DFT results

Compound & Space group & System & Theory & Remark & Unstable stacking fault energy (also relaxed sideways) [mJ/m²] \\
\hline
cubic GaAs (gallium arsenide) & F$\bar{4}$3m, cubic & glide on (111) with slip vector 1/2[1$\bar{1}$0], shuffle set, 3% tensile strain normal to the slip plane, including work against the constant normal stress & LDA on r²SCAN geometries & not checked against measurements & 1110 \\